First-principles data

Task: estimate the RPBE result for a (0 0 1) slab of tetragonal CsO2Sc4SnTe2 (P4/mmm, No. 123).
Answer: adsorption energy of H2O by RPBE -0.37 eV

Q: What does RPBE give for a (1 0 2) slab of monoclinic Cu6O8Pt (P2/m, No. 10) (slab: large) (remark: relaxed again to a volume 10% larger than its try's)?
A: The adsorption energy of H2O by RPBE is -0.72 eV, the adsorption energy of NH3 by RPBE is -1.39 eV and the adsorption energy of H2O less that of NH3 by RPBE is 0.68 eV.